## Ba₂LaSbO₆ in C2/m, No. 12
r2SCAN+D3(BJ)-ATM results
V/N: 16.0 A^3/atom

## LaCuMnGe₂ in I4̄m2, No. 119
DFT (PBEsol) results
V/N: 18.0 A^3/atom